1. Ce3NdY2N6 [C2/m]: r2SCAN nearest-neighbour Ce–N distance 2.46 angstrom, nearest-neighbour Y–N distance 2.49 angstrom, nearest-neighbour Nd–N distance 2.56 angstrom
2. V5RhPt4 [#123]: r2SCAN nearest-neighbour V–Rh distance 2.64 angstrom, Pt–Pt nearest-neighbor distance 2.71 angstrom, V–V nearest-neighbor distance 2.71 angstrom
3. Sr2In [#189]: r2SCAN nearest-neighbour Sr–In distance 3.43 angstrom
4. Hf4Fe7Si6 [#229]: r2SCAN nearest-neighbour Fe–Si distance 2.37 angstrom, nearest-neighbour Hf–Fe distance 2.73 angstrom
5. BaCa2MoN4 [#61]: r2SCAN nearest-neighbour Mo–N distance 1.85 angstrom, nearest-neighbour Ca–N distance 2.35 angstrom, nearest-neighbour Ba–N distance 2.71 angstrom
6. Ba3Al [#63]: r2SCAN nearest-neighbour Ba–Al distance 3.55 angstrom
7. LaZnAl6 [#123]: r2SCAN Al–Al nearest-neighbor distance 2.52 angstrom, nearest-neighbour Zn–Al distance 2.62 angstrom, nearest-neighbour La–Al distance 3.42 angstrom
8. Nb8Ge [#69]: r2SCAN Nb–Nb nearest-neighbor distance 2.80 angstrom, nearest-neighbour Nb–Ge distance 2.82 angstrom
9. LaAsP [P21/c]: r2SCAN nearest-neighbour As–P distance 2.34 angstrom, nearest-neighbour La–P distance 3.01 angstrom
10. Pd7Au2 [#162]: r2SCAN Pd–Pd nearest-neighbor distance 2.76 angstrom, Au–Au nearest-neighbor distance 2.80 angstrom, nearest-neighbour Pd–Au distance 2.80 angstrom
11. Cr2B [Pnma]: r2SCAN nearest-neighbour Cr–B distance 2.10 angstrom
12. CsCeNb2O7 [#123]: r2SCAN+U nearest-neighbour Nb–O distance 1.77 angstrom, nearest-neighbour Ce–O distance 2.67 angstrom, nearest-neighbour Cs–O distance 3.21 angstrom
13. Tl2CaMnBr6 [R-3]: r2SCAN+U+rVV10 nearest-neighbour Mn–Br distance 2.67 angstrom, nearest-neighbour Ca–Br distance 2.85 angstrom, nearest-neighbour Tl–Br distance 3.29 angstrom
14. NiRh2Sn4 [#166]: r2SCAN nearest-neighbour Rh–Sn distance 2.62 angstrom, nearest-neighbour Ni–Rh distance 2.63 angstrom, nearest-neighbour Ni–Sn distance 2.67 angstrom
15. BaCaF2 [#166]: r2SCAN nearest-neighbour Ca–F distance 2.25 angstrom, nearest-neighbour Ba–F distance 2.69 angstrom
16. cubic perovskite TlMnCl3 [#221]: r2SCAN+U+rVV10 nearest-neighbour Mn–Cl distance 2.49 angstrom, nearest-neighbour Tl–Cl distance 3.53 angstrom
17. Ba6Ge2Br3Cl [#12]: r2SCAN+rVV10 nearest-neighbour Ba–Ge distance 3.04 angstrom, nearest-neighbour Ba–Cl distance 3.30 angstrom, nearest-neighbour Ba–Br distance 3.44 angstrom
18. RbBi2(SeO3)F5 [#14]: r2SCAN nearest-neighbour Se–O distance 1.70 angstrom, nearest-neighbour Bi–F distance 2.15 angstrom, nearest-neighbour Rb–F distance 2.72 angstrom
19. Pd7AgSb2 [I4/mmm]: r2SCAN nearest-neighbour Pd–Sb distance 2.63 angstrom, nearest-neighbour Pd–Ag distance 2.83 angstrom, Pd–Pd nearest-neighbor distance 2.83 angstrom
20. Sc4Ni2PdAg [#166]: r2SCAN nearest-neighbour Sc–Ni distance 2.76 angstrom, nearest-neighbour Sc–Pd distance 2.77 angstrom, nearest-neighbour Sc–Ag distance 2.84 angstrom
21. ThTc2Si2 [I4/mmm]: r2SCAN nearest-neighbour Tc–Si distance 2.42 angstrom, nearest-neighbour Th–Tc distance 3.24 angstrom
22. MnRuRhGa [#216]: r2SCAN nearest-neighbour Mn–Rh distance 2.60 angstrom, nearest-neighbour Ru–Ga distance 2.60 angstrom
23. NiMn2V3(PO4)6 [R3]: r2SCAN+U nearest-neighbour P–O distance 1.48 angstrom, nearest-neighbour V–O distance 1.84 angstrom, nearest-neighbour Ni–O distance 1.97 angstrom, nearest-neighbour Mn–O distance 2.15 angstrom
24. CaLaAgGa [#216]: r2SCAN nearest-neighbour Ca–Ag distance 3.24 angstrom, nearest-neighbour La–Ag distance 3.24 angstrom, nearest-neighbour La–Ga distance 3.24 angstrom